Computed values

| formula | theory | rms displacement along one axis at 0 K (Li) [Å] | rms displacement along one axis at 0 K (Cu) [Å] | rms displacement along one axis at 0 K (S) [Å] | rms displacement along one axis at 0 K (O) [Å] | rms displacement along one axis at 0 K (F) [Å] |
|---|---|---|---|---|---|---|
| triplite lithium copper fluorosulfate | r2SCAN | 0.100 | 0.045 | 0.042 | 0.063 | 0.064 |